DFT results

| formula | space group | functional | result |
|---|---|---|---|
| hexagonal Sr3Ca3As4P2 | No. 189 | r2SCAN+rVV10 | per-atom electron population of the occupied As(4s) states 1.7; occupied As 4s band center relative to the valence band maximum -10.29 eV; per-atom electron population of the occupied As(4p) states 4.5; occupied As 4p band center relative to the valence band maximum -2.18 eV; per-atom electron population of the occupied P(3p) states 4.5; occupied P 3p band center relative to the valence band maximum -2.38 eV |
| trigonal FeInF6 | No. 163 | r2SCAN+U | spacing between the uppermost valence band and the next one of like spin 0.00 eV |